Computed values

ensemble Monte Carlo (on r²SCAN's valleys corrected by HSE06) run on trigonal SnLi2N2 (P-3m1) finished: relative decrease in electron velocity between the peak-velocity field and twice that field = 30 %, peak drift velocity vp of electrons = 2.45 10⁷ cm/s, field E at which electron vd reaches 90% of v_max = 190 kV/cm, Monte Carlo electron mobility along the field = 600 cm2/V·s, field strength at which the electron drift velocity vd peaks = 280 kV/cm, ensemble-averaged electron energy at a field strength of 100 kV/cm = 0.074 eV